First-principles data

the reaction Ir(MeCp)(chd)* → Ir(cyclo[CH2CHCHCHCHCH])(MeCp)* + H* on Ir(111) precovered with 5.6 CO per nm², 1.61 nm² cell, chd: 1,3-cyclohexadiene / rev-vdW-DF2 / C–H distance in the transition state, breaking bond: 1.45 angstrom / magnitude of the imaginary frequency at the transition state in the rigid-slab approximation: 500 1/cm / total net Bader charge of the adsorbed species in the TS geometry: 0.67 e / zero-point energy correction to the forward activation energy: -0.11 eV
reaction Rh(C2H4)2(acac)* → Rh(CH3C(O)CHC(CH2)O)(C2H4)2* + H* on Rh(211) precovered with 7.3 CO per nm², 1.78 nm² cell, acac: acetylacetonate / rev-vdW-DF2 / C–H distance in the transition state, breaking bond: 1.47 angstrom / magnitude of the imaginary frequency at the transition state in the rigid-slab approximation: 844 1/cm / total net Bader charge of the adsorbed species in the TS geometry: 0.15 e / zero-point energy correction to the forward activation energy: -0.14 eV
the reaction Ru(dmpd)2* → Ru(CH3C(CH2)CHC(CH2)CH2)(dmpd)* + H* on Ru(10-15) precovered with 5.9 CO per nm², 1.69 nm² cell, dmpd: 2,4-dimethylpentadienyl / rev-vdW-DF2 / C–H distance in the transition state, breaking bond: 1.51 angstrom / magnitude of the imaginary frequency at the transition state in the rigid-slab approximation: 907 1/cm / total net Bader charge of the adsorbed species in the TS geometry: -0.27 e / zero-point energy correction to the forward activation energy: -0.13 eV